We ran PBE0-D3(BJ)//ωB97X-D3(BJ) on gaseous Hf(NCO)2 (name: bis(isocyanato)hafnium) and found that its electronic energy of the triplet relative to the singlet is 0.37 eV.
When gaseous Hf(NEtMe)⁺ (singlet, cation of: (ethylmethylamido)hafnium) is calculated with B2GP-PLYP-D3(BJ)//ωB97X-D3(BJ), the electronic energy of the triplet relative to the singlet is 0.50 eV.
When gaseous PtO(OH)2 (name: dihydroxooxoplatinum) is calculated with r2SCAN-D4//ωB97X-D3(BJ), the electronic energy of the triplet relative to the singlet is 0.31 eV.
We ran B2GP-PLYP-D3(BJ)//ωB97X-D3(BJ) on gaseous IrI3 (name: iridium triiodide) (remark: a ground state's spin is unsure) and found that its electronic energy of the triplet relative to the singlet is 0.11 eV and its electronic energy of the quintet relative to the singlet is 0.38 eV.
When gaseous RuOI2 (name: diiodooxoruthenium) is calculated with PBE0-D3(BJ)//ωB97X-D3(BJ) (remark: a ground state's spin is unsure), the electronic energy of the triplet relative to the singlet is 0.07 eV.
When gaseous Mg(allyl)⁺ (singlet, cation of: (allyl)magnesium) is calculated with PBE0-D3(BJ)//ωB97X-D3(BJ), the electronic energy of the triplet relative to the singlet is 0.32 eV.
We ran ωB97M-V//ωB97X-D3(BJ) on gaseous HfEt⁺ (singlet, rearranged, cation of: ethylhafnium) (remark: spin-contaminated) and found that its electronic energy of the triplet relative to the singlet is 0.34 eV.
We ran r2SCAN-D4//ωB97X-D3(BJ) on gaseous TiCp(OMe)2⁻ (singlet, anion of: (cyclopentadienyl)dimethoxotitanium) (remark: a ground state's spin is unsure; more diffuse functions might bind the anion more; the ion is at best metastable) and found that its electronic energy of the triplet relative to the singlet is -0.02 eV.
When gaseous Nb(OH)4⁻ (singlet, anion of: tetrahydroxoniobium) is calculated with r2SCAN-D4//ωB97X-D3(BJ), the electronic energy of the triplet relative to the singlet is 0.13 eV.
We ran ωB97M-V//ωB97X-D3(BJ) on gaseous RhCp(PF3) (name: (cyclopentadienyl)(trifluorophosphine)rhodium) (remark: a ground state's spin is unsure) and found that its electronic energy of the triplet relative to the singlet is 0.06 eV.
When gaseous Nb(OEt)4⁻ (singlet, anion of: tetraethoxoniobium) is calculated with r2SCAN-D4//ωB97X-D3(BJ), the electronic energy of the triplet relative to the singlet is 0.41 eV.
We ran PBE0-D3(BJ)//ωB97X-D3(BJ) on gaseous MoO2(NEtMe)⁻ (singlet, anion of: (ethylmethylamido)dioxomolybdenum) and found that its electronic energy of the triplet relative to the singlet is 0.21 eV.
When gaseous Ru(CO)2(PMe3) (name: dicarbonyl(trimethylphosphine)ruthenium) is calculated with r2SCAN-D4//ωB97X-D3(BJ), the electronic energy of the triplet relative to the singlet is 0.25 eV.
We ran ωB97M-V//ωB97X-D3(BJ) on gaseous Sb(SiH3)2⁺ (singlet, cation of: bis(silyl)antimony) and found that its electronic energy of the triplet relative to the singlet is 0.22 eV.
When gaseous MoO(NMe2)2 (name: bis(dimethylamido)oxomolybdenum) is calculated with r2SCAN-D4//ωB97X-D3(BJ), the electronic energy of the triplet relative to the singlet is 0.12 eV.
When gaseous IrOI (name: iodooxoiridium) is calculated with ωB97M-V//ωB97X-D3(BJ) (remark: a ground state's spin is unsure; spin-contaminated), the electronic energy of the triplet relative to the singlet is 0.02 eV.
We ran PBE0-D3(BJ)//ωB97X-D3(BJ) on gaseous IrF2Cl2⁺ (singlet, cation of: dichlorodifluoroiridium) (remark: a ground state's spin is unsure) and found that its electronic energy of the triplet relative to the singlet is -0.04 eV and its electronic energy of the quintet relative to the singlet is 0.15 eV.
When gaseous HfMeCl (name: chloro(methyl)hafnium) is calculated with B2GP-PLYP-D3(BJ)//ωB97X-D3(BJ), the electronic energy of the triplet relative to the singlet is 0.42 eV.
When gaseous TiF3(NH3)⁻ (singlet, in loosely held pieces, anion of: amminetrifluorotitanium) is calculated with B2GP-PLYP-D3(BJ)//ωB97X-D3(BJ) (remark: a ground state's spin is unsure), the electronic energy of the triplet relative to the singlet is -0.08 eV.
When gaseous CHF=CF⁺ (singlet, cation of: 1,2-difluorovinyl radical) is calculated with B2GP-PLYP-D3(BJ)//ωB97X-D3(BJ) (remark: a ground state's spin is unsure), the electronic energy of the triplet relative to the singlet is 0.23 eV.
We ran PBE0-D3(BJ)//ωB97X-D3(BJ) on gaseous Cu(NH2)(acac)⁺ (singlet, cation of: (acetylacetonato)(amido)copper) (remark: a ground state's spin is unsure) and found that its electronic energy of the triplet relative to the singlet is 0.25 eV.
We ran PBE0-D3(BJ)//ωB97X-D3(BJ) on gaseous Ru(O2CH)3⁻ (singlet, anion of: tris(formato)ruthenium) and found that its electronic energy of the triplet relative to the singlet is 0.12 eV.
When gaseous Ir(C4H6)⁻ (singlet, anion of: (butadiene)iridium) is calculated with PBE0-D3(BJ)//ωB97X-D3(BJ), the electronic energy of the triplet relative to the singlet is 0.27 eV.
We ran ωB97M-V//ωB97X-D3(BJ) on gaseous Ti(OMe)3⁻ (singlet, anion of: trimethoxotitanium) (remark: more diffuse functions might bind the anion more) and found that its electronic energy of the triplet relative to the singlet is 0.28 eV.
We ran B2GP-PLYP-D3(BJ)//ωB97X-D3(BJ) on gaseous Ta(O)H2⁻ (singlet, anion of: dihydridooxotantalum) (remark: a ground state's spin is unsure) and found that its electronic energy of the triplet relative to the singlet is 0.05 eV.
When gaseous RuH3⁻ (singlet, anion of: ruthenium trihydride) is calculated with r2SCAN-D4//ωB97X-D3(BJ) (remark: a ground state's spin is unsure), the electronic energy of the triplet relative to the singlet is 0.13 eV and the electronic energy of the quintet relative to the singlet is 0.53 eV.
When gaseous RuMe3⁻ (singlet, anion of: trimethylruthenium) is calculated with r2SCAN-D4//ωB97X-D3(BJ), the electronic energy of the triplet relative to the singlet is 0.56 eV.
When gaseous MoCpH(CO)2 (name: dicarbonyl(cyclopentadienyl)hydridomolybdenum) is calculated with ωB97M-V//ωB97X-D3(BJ) (remark: a ground state's spin is unsure), the electronic energy of the triplet relative to the singlet is 0.12 eV.
We ran ωB97M-V//ωB97X-D3(BJ) on gaseous SbF2⁻ (singlet, anion of: antimony difluoride) and found that its electronic energy of the triplet relative to the singlet is 0.31 eV.
We ran r2SCAN-D4//ωB97X-D3(BJ) on gaseous Zr(NEtMe)2 (name: bis(ethylmethylamido)zirconium) (remark: a ground state's spin is unsure) and found that its electronic energy of the triplet relative to the singlet is -0.03 eV.
When gaseous MoCp2Br⁻ (singlet, anion of: bromobis(cyclopentadienyl)molybdenum) is calculated with B2GP-PLYP-D3(BJ)//ωB97X-D3(BJ), the electronic energy of the triplet relative to the singlet is 0.72 eV.
We ran ωB97M-V//ωB97X-D3(BJ) on gaseous TiF(OH)2⁻ (singlet, anion of: fluorodihydroxotitanium) and found that its electronic energy of the triplet relative to the singlet is 0.20 eV.